DFT results

Q: What does transition-state theory on r2SCAN+rVV10 give for the reaction O-WCl4* + H2S → O-WCl3(SH)* + HCl (co-reactant's ligand exchange; following O-H* + WCl5 → O-WCl4* + HCl; the grafted W is bonded to one O and one OH of the surface) on α-cristobalite SiO2(101) with single silanols (one OH per surface Si) at 4.9 per nm² (1.63 nm² surface cell) (remark: this method missed its lab check on barriers; the products lie above the transition state; the saddle may be that of another motion)?
A: The log10 k (s⁻¹) for barrier crossing from the adsorbed state, 400 °C is 7.7.